Simulation summary

DFT (r2SCAN) predicts that LaTiAgN [Cmcm] has a density of states within about 0.2 eV of the Fermi level of 0.510 states/eV per atom.
DFT (r2SCAN) predicts that TiPdNiGa [F-43m] has a volume of 13.8 Å³/atom.